Calculated properties

According to r2SCAN+rVV10, an anatase TiO₂ supercell of 8 formula units containing 2 W substituted for Ti and 1 Ti vacancy (lowest arrangement found, stress-free, space group P2) (remark: not checked against measurements) has an average distance from W to its bonded neighbors of 1.877 Å, a shortest W–ligand distance of 1.754 Å, an effective number of nearest neighbors around W of 5.2, a max. W displacement from ideal site of 0.23 Å, an average distance from Ti to its bonded neighbors of 1.936 Å and a shortest Ti–ligand distance of 1.787 Å.